Computed values

ZrGeO4 (Pmn21) was studied in DFT (PBE), where its electron effective mass equals 0.96 m_e.
Mn3ZnS4 (Pm-3m) was studied in DFT-LDA, where its density of states within about 0.4 eV of the Fermi level equals 0.623 states/eV per atom, its spin polarisation near the Fermi level equals -34.26 %, its shear modulus (Hill average) equals 50.52 GPa, its Young's modulus (Hill average) equals 128.4 GPa, its highest zone-centre vibration of the computed cell equals 314.3 cm⁻¹ and its largest spin moment on one atom equals 3.390 μB.
Within PBE+D3(BJ), a 2D form of InGaSe2 (Cm) (layer number N = 1) (remark: doubtful) is found to have an electron affinity of 4.08 eV.
a (100)-oriented AlTaO4 surface (C2/m) (5.8 Å thick film) was studied in DFT-LDA, where its theoretical band gap equals 4.19 eV.
In2GaP3 (I-4m2) was studied in PET-OMAD-S (machine-learned potential), where its volume equals 23.6 Å³/atom.
Within DFT (PBE), ScInGaAlN4 (Pm) is found to have a volume of 13.1 Å³/atom.
In4PAs3 (Amm2) was studied in DFT-LDA, where its bulk modulus equals 62 GPa.
a (100)-oriented HfCoNiSi2 surface (P4/nmm) (7.4 Å thick film) was studied in DFT-LDA (remark: doubtful: it includes the strain energy of another functional's geometry), where its surface energy equals 2.80 J/m2.